DFT results

diffusion of the pair of substitutional Cl and a vacancy on Co sites along the coincidence interface of Si-terminated CoSi2(111) with β-Si3N4(0001), 4:1 coincidence cell, rotation angle 0°, Si3N4 strained by -1.2% and -1.2% | RPBE (remark: the same calculation in r2SCAN missed its lab check; an idealized interface; depends on the coverage, as the cell is narrow) | segregation energy relative to the same defect in bulk CoSi2 (negative = favourable): -1.24 eV